Formula, Symmetry, Case, Method, Remark, Result
a-InGaZnO4 (6.9 OH/nm²), -, "Cl atom (in ClHSi; bonded to Si; accepting an H bond from O) of the adsorbed product of the step O-H* + O-SiHCl2* → (O)2SiHCl* + HCl (earlier: SiHCl3 binds at O-H and loses Cl as HCl), coverage 0.86 per nm²", r²SCAN on r²SCAN+rVV10 geometries, "one small patch, and a learned potential made the glass; the surface is metastable, as it has a lower form; the product may have lower forms", "Bader effective charge of chlorine in the ground state -0.79 e; final-state partial charge on Cl from Bader analysis, including the charge of the core hole -0.01 e; adsorbate's uptake of Bader electrons in response to core ionisation (overstates the charge transfer) 0.18"
amorphous SiO2 with 4.1 OH per nm², -, "Cl atom (bonded to Ta; Cl-Ta 2.33 Å; one of 4 alike) of intact adsorbed TaCl5, coverage 0.69 per nm²", r²SCAN on r²SCAN+rVV10 geometries, "one small patch, and a learned potential made the glass; the surface is metastable, as it has a lower form", "Bader effective charge of chlorine in the ground state -0.54 e; final-state partial charge on Cl from Bader analysis, including the charge of the core hole 0.09 e; adsorbate's uptake of Bader electrons in response to core ionisation (overstates the charge transfer) 0.07; full span of initial-state Cl 2p3/2 XPS shifts within the set of like atoms (highest − lowest) 0.20 eV"
"Si(100)-(2×1) with every dimer capped by one NH2 and one H, the NH2 groups aligned on one side of the row", -, "Cl atom (bonded to Si; one of 2 alike) of intact adsorbed SiHCl3, coverage 0.85 per nm²", r²SCAN on r²SCAN+rVV10 geometries, -, "Bader effective charge of chlorine in the ground state -0.75 e; final-state partial charge on Cl from Bader analysis, including the charge of the core hole 0.02 e; adsorbate's uptake of Bader electrons in response to core ionisation (overstates the charge transfer) 0.14"
adsorbate-free β-Si3N4(0001), -, "Cl atom (in Cl3Si; bonded to Si; one of 2 alike) of reacted SiCl4 (split into Cl3Si (on N and Si) and Cl (on Si)), coverage 0.67 per nm²", r²SCAN on r²SCAN+rVV10 geometries, "the surface is metastable, as it has a lower form; other products may be lower", "Bader effective charge of chlorine in the ground state -0.72 e; final-state partial charge on Cl from Bader analysis, including the charge of the core hole 0.01 e; adsorbate's uptake of Bader electrons in response to core ionisation (overstates the charge transfer) 0.19; full span of initial-state Cl 2p3/2 XPS shifts within the set of like atoms (highest − lowest) 0.26 eV"
half-monolayer (2×1) phase of O in triply coordinated sites on Mo(110), -, "Cl atom (bonded to 3 Mo of the surface) of adsorbed atomic Cl, coverage 0.89 per nm²", r²SCAN on r²SCAN+rVV10 geometries, -, "Bader effective charge of chlorine in the ground state -0.54 e; final-state partial charge on Cl from Bader analysis, including the charge of the core hole -0.03 e; adsorbate's uptake of Bader electrons in response to core ionisation (overstates the charge transfer) 0.49"
bare RuAl(110), -, "Cl atom (bonded to Si, and to Ru of the surface) of intact adsorbed SiMe3Cl, coverage 1.00 per nm²", r²SCAN on r²SCAN+rVV10 geometries, "at best metastable, as a reacted form is lower", "Bader effective charge of chlorine in the ground state -0.75 e; final-state partial charge on Cl from Bader analysis, including the charge of the core hole -0.13 e; adsorbate's uptake of Bader electrons in response to core ionisation (overstates the charge transfer) 0.36"
a-Al2O3 (7.2 OH/nm²), -, "Cl atom (bonded to Si; Cl-Si 2.36 Å; one of 2 alike) of intact adsorbed SiMeCl3, coverage 0.90 per nm²", r²SCAN on r²SCAN+rVV10 geometries, "one small patch, and a learned potential made the glass; the surface is metastable, as it has a lower form; at best metastable, as a reacted form is lower; a bond of the surface opens", "Bader effective charge of chlorine in the ground state -0.76 e; final-state partial charge on Cl from Bader analysis, including the charge of the core hole 0.01 e; adsorbate's uptake of Bader electrons in response to core ionisation (overstates the charge transfer) 0.10; full span of initial-state Cl 2p3/2 XPS shifts within the set of like atoms (highest − lowest) 0.39 eV"
hydroxylated monoclinic ZrO2 (-111) facet with 4.5 μ-OH groups per nm², -, "Cl atom (bonded to O and Zr of the surface; accepting an H bond from O) of reacted Cl2 (split into Cl (on Zr) and ClHO (with OH from the slab, on Zr)), coverage 0.75 per nm²", r²SCAN on r²SCAN+rVV10 geometries, other products may be lower, Bader effective charge of chlorine in the ground state 0.14 e
"O-precovered Ru(0001) (0.25 ML, hcp sites, 2×2)", -, "Cl atom (in Cl4Mo; bonded to Mo) of reacted MoCl5 (split into Cl4Mo (on Ru) and Cl (on Ru)), coverage 0.99 per nm²", r²SCAN on r²SCAN+rVV10 geometries, other products may be lower, "Bader effective charge of chlorine in the ground state -0.48 e; final-state partial charge on Cl from Bader analysis, including the charge of the core hole 0.02 e; adsorbate's uptake of Bader electrons in response to core ionisation (overstates the charge transfer) 0.90"
adsorbate-free Rh (111) facet, -, "Cl atom (bonded to Mo) of intact adsorbed MoO2Cl2, coverage 1.01 per nm²", r²SCAN on r²SCAN+rVV10 geometries, "at best metastable, as a reacted form is lower; a charge-transfer final state, so the main line may lie higher", "final-state partial charge on Cl from Bader analysis, including the charge of the core hole 0.04 e; adsorbate's uptake of Bader electrons in response to core ionisation (overstates the charge transfer) 0.82"
cubic TiN, "Fm-3m, cubic", "bound Cl–vacancy pair, with the vacancy on the N site,, Cl next to 6 Ti and 12 N", r²SCAN, -, QTAIM atomic charge q(Cl) -0.87 e; volume of the Cl atom's Bader basin 15.2 Å³
adsorbate-free Cu (111) facet, -, "Cl atom (bonded to 3 Cu of the surface) of the adsorbed product of the step HfCl4 → HfCl3* + Cl*, coverage 1.14 per nm²", r²SCAN on r²SCAN+rVV10 geometries, the product may have lower forms, "Bader effective charge of chlorine in the ground state -0.53 e; final-state partial charge on Cl from Bader analysis, including the charge of the core hole -0.02 e; adsorbate's uptake of Bader electrons in response to core ionisation (overstates the charge transfer) 0.56"